Crystal; Symmetry; expt.; Theory; Result
K3BAs2; C2/c, #15; -; r²SCAN+rVV10; calculated min. direct gap 2.00 eV
lead chloride; P-3m1, #164; PbCl2 (orthorhombic, Pnma): band gap 4.88 eV (298 K); HSE06; calculated min. direct gap 4.05 eV
SrSnGeSe3S; Ama2; -; r²SCAN+rVV10; calculated min. direct gap 1.69 eV
Th2PON; I-4m2, #119; -; HSE06; "calculated min. direct gap 1.46 eV; density 9.26 g/cm3; decomposition energy ΔEd (compound minus competing phases) 87 meV per atom"
lead uranate; R-3m, #166; -; HSE06; calculated min. direct gap 3.25 eV
Na4ZrTi4O12; P-3, #147; -; HSE06; calculated min. direct gap 4.88 eV
Cs2K2BeP2; R-3m, #166; -; r²SCAN+rVV10; calculated min. direct gap 1.87 eV
Cs2Ni3Se4; Fmmm, #69; -; HSE06; calculated min. direct gap 2.33 eV